Calculated properties

| compound | space group | case | functional | remark | result |
|---|---|---|---|---|---|
| CdZnSSe | Pmn2$_1$ | (110) facet, thickness t = 14.0 Å | DFT (PBEsol) | - | ionization potential 5.8 eV |
| BaMg$_2$SbBi | P3m1 | tellurium replacing antimony, 1 of 9 replaced | r2SCAN meta-GGA | - | calculated widest gap near the Fermi level 1.136 eV; calculated gap between filled and empty levels 0.000 eV |
| Y$_3$Au$_4$Si$_4$ (yttrium gold silicide) | Immm | neutral silicon-on-gold antisite defect (4-fold site), calculated in a cell of 33 atoms | HSE06 hybrid DFT | - | density of states within about 0.4 eV of the Fermi level 0.254 states/eV per atom |
| Ir-Cu-In compound IrCuIn$_4$ | P4/mmm | neutral missing iridium atom, calculated in a cell of 24 atoms | r2SCAN meta-GGA | - | mean outward shift of the defect site's first shell of neighbours -0.019 Å; largest shift of a host atom 0.020 Å |
| Ca$_2$TeF$_2$ | Fmmm | - | PET-MAD-S 1.6 (machine-learned potential) | - | bulk modulus 57 GPa |
| 1T-HfS2 | P-3m1 | Mn substituting for Hf, 1 in 9 | LMBJ | - | net spin moment of the cell 3 μB; largest spin moment on one atom 2.853 μB |
| Ti$_2$IrGe$_2$ (titanium iridium germanide) | P4/mnc | (100) facet, thickness t = 9.6 Å | r2SCAN meta-GGA | - | work function 4.0 eV |
| Ba$_2$SeH$_2$ | P-3m1 | neutral missing hydrogen atom, 30-atom host supercell, chemical potentials taken from the elemental phases | vdW-DF-C09 | doubtful: it includes the strain energy of another functional's geometry | defect formation energy 1.7 eV |
| PtOF$_2$ | Pca2$_1$ | - | r2SCAN meta-GGA | doubtful: it includes the strain energy of another functional's geometry | energy of formation -1.1 eV per atom |
| CaMg6Gd | P-6m2 | - | mBEEF | - | volume 26 Å³ per atom |
| ZrVO$_4$ (zirconium vanadium oxide) | P2/c | neutral zirconium-on-vanadium antisite defect, calculated in a cell of 24 atoms | HISS | doubtful | calculated widest gap near the Fermi level 3.852 eV |
| Y-Ir-Ni-Al compound Y$_2$Ir$_3$NiAl$_4$ | P-4m2 | neutral nickel interstitial, 30-atom host supercell, chemical potentials taken from the elemental phases | DFT-LDA | doubtful: it includes the strain energy of another functional's geometry | defect formation energy 0.5 eV |